Simulation summary

crystal, symmetry, system, method, remark, result
the gas-phase ligand exchange VOCl3 + AlH3 → VH(O)Cl2 + AlH2Cl, -, -, ωB97X-D3(BJ), -, V-H distance (new bond in the first product) 1.59 Å; V-H Mayer bond order (new bond in the first product) 0.93; Hirshfeld charge on the V in the first product 0.46 e; Al-Cl distance (new bond in the second product) 2.10 Å; Al-Cl Mayer bond order (new bond in the second product) 1.18; Hirshfeld charge on the Al in the second product 0.52 e
a Si vacancy near the interface of SiO2 on Si0.75Ge0.25(001) strained to Si, -, "3.3 Å into the Si0.75Ge0.25 from interface 2, at a site bonded to 1 Ge + 3 Si", HISS, one site in one model; the defect moves or rebonds away from this site; a nearby site is lower; a lower state of another sort isn't counted; the same calculation in HSE06 missed its lab check, transition level above valence band of Si0.75Ge0.25 (0/-1) 0.00 eV
"single Au atom on bicrystalline freestanding monolayer h-BN, 21.8° tilt boundary, 5-7 ring structure with B-B bonds", -, -, r2SCAN+rVV10, this method missed its lab check, "binding energy (at its deepest site, against the free atom, positive if bound) 1.47 eV; energy relative to the free atom (at the transition state for passing through) 3.11 eV; energy relative to bulk Au (at its deepest site) 2.35 eV; energy relative to bulk Au (at the transition state for passing through) 6.93 eV; energy relative to an adatom on the pristine sheet (at its deepest site) -0.92 eV; energy relative to an adatom on the pristine sheet (at the transition state for passing through) 3.66 eV"
SiC (carborundum), P6₃mc, "two-layer Shockley-type stacking fault with the Zhdanov sequence (6,2) on (0001), 4H, Zhdanov sequence towards the Si face, in-plane biaxial compression of 2%, periodic images of the fault 51 Å apart", TASK on r2SCAN geometries, not checked against measurements, calculated band gap narrowing 0.677 eV; valence band edge relative to the perfect crystal's 0.039 eV; conduction band edge relative to the perfect crystal's -0.638 eV
atomistic model 2 of the all-amorphous SiO₂-on-InGaZnO₄ stack, -, added F atom (bonded to 1 Zn at 2.05 Å and 1 In at 2.19 Å with an angle of 107°; 1.1 Å into the amorphous InGaZnO4 from the interface) at an O vacancy with added 2 F (charge 0; 2.0 Å into the amorphous InGaZnO4 from the interface) in a stack, PBEsol ΔSCF on HSE06 geometries, atoms' shifts narrowly missed their lab check; one small model of the interface, "core-level F 1s binding energy (from the valence band maximum of amorphous InGaZnO4, calibrated to one measured line) 683.15 eV"
amorphous SiO2, -, "reaction Si-O + H2 → Si-H + H-O of one molecule with one Si-O bond, at one 1.65 Å bond picked for a low transition state, with the attacked Si bonded to 4 O, and the leaving O to 2 Si at an angle of 157° to the bond", PBE0-D3(BJ) on r2SCAN+rVV10 geometries, not checked against measurements; a learned potential made the glass, energy of the molecule beside the bond before it reacts (relative to the free gas and the empty glass) 0.07 eV
monoclinic HfO₂(1̄11) ALD starting surface with 2.3 terminal hydroxyls and 2.3 bridging hydroxyls (OH) per nm², -, "reaction O-H* + O-Hf(OH)3* → (O)2Hf(OH)2* + H2O (condensation; following O-H* + HfCl4 → O-HfCl3* + HCl and then O-HfCl3* + H2O → O-HfCl2(OH)* + HCl and then O-HfCl2(OH)* + H2O → O-HfCl(OH)2* + HCl and then O-HfCl(OH)2* + H2O → O-Hf(OH)3* + HCl; the grafted Hf is bonded to two O and one OH of the surface), 1.31 nm² surface cell", transition-state theory on HSE06-D3(BJ)//r2SCAN+rVV10, not checked against measurements; the products lie above the transition state, log10 of the rate constant of crossing the barrier in s⁻¹ (100 °C) 1.2; log10 of the rate constant of crossing the barrier in s⁻¹ (200 °C) 3.6; log10 of the rate constant of crossing the barrier in s⁻¹ (300 °C) 5.2; log10 of the rate constant of crossing the barrier in s⁻¹ (400 °C) 6.3
gas-phase dissociative ionization e⁻ + SiBr(OMe)2 → SiBr(OMe) + OCH3⁺ (rearranged) + 2 e⁻, -, -, r2SCAN-D4//ωB97X-D3(BJ), not checked against measurements, thermochemical threshold energy at 0 K 10.38 eV
bare C54-TiSi2(001), -, "surface Ti atom (bonded to 7 Si, and to O and C of the adsorbate; level with the adsorbate-free surface's top heavy atom; one of 2 alike) beside intact adsorbed W(CO)6, coverage 0.64 per nm²", r2SCAN ΔSCF on r2SCAN+rVV10 geometries, "its lab check passed, but had no case like this; the thin slab distorts; the surface is metastable, as it has a lower form; at best metastable, as a reacted form is lower", core-level Ti 2p3/2 binding-energy shift (relative to the substrate's own line) 0.67 eV; initial-state part of the Ti 2p3/2 shift (relative to the substrate's own line) 0.85 eV; final-state (screening) part of the Ti 2p3/2 shift (relative to the substrate's own line) -0.18 eV
free-standing brookite TiO₂(210) slab with 3 cation layers, -, "indexed with a = 9.2 Å, b = 5.4 Å, c = 5.1 Å, no adsorbates", PBEsol on r2SCAN+rVV10 geometries, not checked against measurements, surface energy (mean of both faces) 0.8 J/m²; magnitude of the difference between its faces' vacuum levels 0.00 eV
single-layer SnTe with the SnS-type structure, -, "armchair-direction strain of -2%, laterally clamped, geometry optimization from a polar state", HSE06 on r2SCAN+rVV10 geometries, not checked against measurements, calculated band gap 1.0 eV
InGaZnO₄ (indium gallium zinc oxide), P2/m, "Ag on the Ga site (Ag_{Ga}), ordered cations, ground-state configuration in each charge state", DD-r2SCAN, not checked against measurements, "relaxation volume (charge -1, Fermi level at the valence band top) 8.5 Å³; relaxation volume (charge -1, Fermi level at the conduction band bottom) 4.8 Å³"
HfZrO4, Pc, "Al on Zr's site next to interstitial H, polar orthorhombic phase, Hf and Zr in alternate (001) planes, charge 0, C1 symmetry, atom: the defect's H, with 1 O and 1 Hf as neighbours", r²SCAN, further local modes may be missing, bond angle O-H-Hf 143 degrees; distance H···O (to the nearest acceptor that the O-H faces) 1.84 Å; distance O···O (to the nearest acceptor that the O-H faces) 2.75 Å; angle O-H···O (to the nearest acceptor that the O-H faces) 152 degrees
"Si(100)-(2×1), with one Cl on each dimer atom", -, "etch step (*Si)2(*SiCl)GeCl → the surface without it + GeCl2(g) (GeCl2 leaving, with its neighbour's Cl; Ge in place of the reacting Si atom), 1.18 nm² cell", RPBE//r2SCAN+rVV10, r2SCAN+rVV10 missed its lab check on desorption; for the first to leave a perfect terrace; other bonds change too, reaction energy (to the separated products) 3.37 eV
dissociative electron capture by gaseous RhBr₃ to give RhBr₂ + Br⁻, -, -, CCSD(T)//ωB97X-D3(BJ), not checked against measurements; a ground state's spin is unsure, thermochemical threshold energy at 0 K -1.41 eV
bond cleavage in gaseous TiCl(NH₂)₃⁻ yielding Ti(NH₂)₃⁻ and a neutral Cl atom, -, -, ωB97M-V//ωB97X-D3(BJ), not checked against measurements; a ground state's spin is unsure; spin-contaminated, dissociation energy at 0 K 5.49 eV
surface reaction CH₃CH₂OH_ads → CH₃CHOH_ads + H_ads on Ir(111) with 11.6 × 10¹⁴ cm⁻² of preadsorbed F, -, surface cell area 1.03 nm², harmonic transition-state theory on r2SCAN+rVV10//rev-vdW-DF2, the same calculation in rev-vdW-DF2 missed its lab check on clean surfaces' barriers, "log10 of the forward rate constant in s⁻¹ (200 °C) 6.3; log10 of the forward rate constant in s⁻¹ (300 °C) 7.5; log10 of the forward rate constant in s⁻¹ (400 °C) 8.4; log10 of the backward rate constant in s⁻¹ (300 °C, per site at unit coverages) 5.9"
formerly bare MgO(100) after exchanging 2.8 O per nm² for Br at 2 Br per O, -, "reaction O(surface) + Br2(g) → 2 Br(surface) + 1/2 O2(g), 1.41 nm² surface cell", rev-vdW-DF2//r2SCAN+rVV10, "not checked against measurements; a rebuilt layer, which a real surface needn't reach", mean reaction energy (from zero up to this coverage) 0.70 eV
a-InGaZnO (In:Ga:Zn = 1:2:1), -, "O atom (neighbours Ga at 1.79 Å (which has 3 O), Ga at 1.84 Å (4 O), Ga at 2.01 Å (5 O); 2.57 Å from the defect) at an O vacancy (charge +1; the missing O was bonded to 2 Ga and 1 Zn; nearest metals Ga at 1.9 Å, Zn at 1.9 Å, Ga at 1.9 Å, Ga at 3.1 Å and Ga at 3.3 Å)", LAK on r2SCAN geometries, not checked against measurements; a learned potential made the glass; the structure isn't a minimum in HSE06; this form is never the stable one in HSE06, isotropic ¹⁷O hyperfine coupling -36.7 MHz; principal ¹⁷O hyperfine value (smallest in size) -23.6 MHz; principal ¹⁷O hyperfine value (middle in size) -24.2 MHz; principal ¹⁷O hyperfine value (largest in size) -62.3 MHz
monoclinic P21/c ZrO₂ doped with 6.25% Ce on the cation sites, -, "on a (001) polar-phase template at -3% epitaxial strain, in its own energetically favored orientation, one Zr₃₀Ce₂O₆₄ quasirandom configuration", r2SCAN+rVV10, not checked against measurements; the monoclinic phase is strongly distorted, energy relative to the polar Pca21 film -13.8 meV per formula unit
reaction of the F⁻ anion with the silicon nitride model compound Si(NH₂)F₂-N(SiH₃)₂ to break the Si–N bond under aqueous conditions, -, "with 3 extra explicit water molecules and 1 M etchant, via an associative route", DLPNO-CCSD(T)/CBS//B3LYP-D4 plus ωB97M-V/SMD solvation, "this method missed its lab check; probably overstates the barrier, as another protonated group would leave first; ωB97M-V's Si-N barriers are far below those from measured etch rates", "Gibbs energy barrier at 25 °C (largest rise from the reactants or any minimum reached first) 76.4 kJ/mol; log10 of the Eyring rate per bond in s⁻¹ (25 °C, 1 mol/L of etchant) -0.6"
a-InGaZnO (In:Ga:Zn = 4:1:1), -, "In atom (bonded to 5 O; 3.96 Å from the defect) at interstitial H (charge +1; as a hydroxyl; nearest metals In at 2.7 Å, In at 2.7 Å, In at 2.8 Å, In at 3.0 Å and In at 3.1 Å)", r²SCAN, "such values missed their lab check, which had only other elements; a learned potential made the glass; the structure isn't a minimum in HSE06; includes a lasting rearrangement of the glass", quadrupole coupling C_Q of ¹¹⁵In 208 MHz; field-gradient asymmetry η 0.52
the gas-phase reaction IrO3 → IrO2 + O, -, -, a collision-limit estimate on r2SCAN-D4//PBE0-D3(BJ) with Lindemann falloff, not checked against measurements, "log10 of an upper bound on the rate constant in s⁻¹ (300 °C, in 100 Pa of N2) -30.0"
hydroxylated α-Al₂O₃(0001) termination with 15.3 μ-OH/nm², -, "C atom (in C13H17HfO; bonded to H and 2 C; one of 3 alike) of the adsorbed product of the step O-H* + Hf(MeCp)2Me(OMe) → O-Hf(MeCp)2(OMe)* + CH4, adsorbed at a surface density of 0.73 × 10¹⁴ per cm²", r2SCAN ΔSCF on r2SCAN+rVV10 geometries, not checked against measurements; the product may have lower forms, "core-level C 1s binding-energy shift (relative to C bonded to H, 2 C and Hf in gaseous Hf(MeCp)2Me(OMe), 1.42, 1.42 and 2.50 Å from its heavy neighbours) -2.63 eV; initial-state part of the C 1s shift (relative to C bonded to H, 2 C and Hf in gaseous Hf(MeCp)2Me(OMe), 1.42, 1.42 and 2.50 Å from its heavy neighbours) -1.91 eV; final-state (screening) part of the C 1s shift (relative to C bonded to H, 2 C and Hf in gaseous Hf(MeCp)2Me(OMe), 1.42, 1.42 and 2.50 Å from its heavy neighbours) -0.72 eV"